Simulation summary

Calculations on MgCu7S5Se3 (P3m1, trigonal) with PBEsol yield an enthalpy of formation of -0.3 eV atom⁻¹.